Calculations on Fe2Rh5Cu (I4/mmm) with DFT-r2SCAN yield a density of states within about 0.4 eV of the Fermi level of 1.083 states/eV per atom and a largest spin moment on one atom of 3.289 μB. With PET-OMAD-S (machine-learned potential), we obtain for In2YAl2N5 (No. 119) a bulk modulus of 149 GPa. With DFT (LDA), we obtain for Ru9Ni (No. 187) a density of states within about 0.2 eV of the Fermi level of 0.916 states/eV per atom. Calculations on Mo2Ru3 (No. 156) (uniaxial strain ∥ [0001]: +0.75%) with DFT-r2SCAN yield a density of states within about 0.2 eV of the Fermi level of 0.889 states/eV per atom, an energy relative to the unstrained cell of 1.117 meV/atom and a uniaxial stress, positive in tension of 3.370 GPa. Calculations on Zn7Cu (No. 69) with HSE12 yield a density of states within about 0.2 eV of the Fermi level of 0.237 states/eV per atom. Calculations on WAu8 (I4/mmm) with MACE-MPA-0 (machine-learned potential) (remark: doubtful: it relaxed to a cell whose proportions differ from the given one's by over 8%) yield a bulk modulus of 142 GPa. Calculations on Pt3Au3NiSn (No. 38) with DFT-PBEsol yield a theoretical band gap of 0.00 eV. With rVV10, we obtain for C2H14F4O5TeZr (No. 2) a volume of 10.0 Å³ per atom. Calculations on Cu2Ga2SSe3 (No. 1) with DFT-r2SCAN yield a formation energy of -0.61 eV per atom. With DFT-PBEsol, we obtain for a two-dimensional (2D) nanosheet of B2NSb a lowest optical phonon at the zone centre (negative if imaginary) of 115.1 cm⁻¹. Calculations on TiNbSb (No. 107) with HSEsol+SOC yield a theoretical band gap of 0.00 eV. With DFT-HSE06, we obtain for InGa6Sb7 (R3) a volume of 29.7 Å³ per atom. With DFT-PBEsol, we obtain for CrB3 (No. 166) a volume of 7.8 Å³ per atom. With r²SCAN+rVV10, we obtain for TiRuBr6 (P-31m) (+0.5% biaxial strain in the (0001) plane) a strain normal to the (0001) plane of -0.116 %. With DFT-HSE06, we obtain for MgCd3Zn2Se6 (P3m1) an electron effective mass of 0.14 electron masses. With DFT-PBEsol, we obtain for Ti2NbMn3 (No. 123) (uniaxial strain ∥ [001]: -2.25%) a density of states within about 0.2 eV of the Fermi level of 0.871 states/eV per atom, an energy relative to the unstrained cell of 7.012 meV/atom and a uniaxial stress, positive in tension of -7.648 GPa.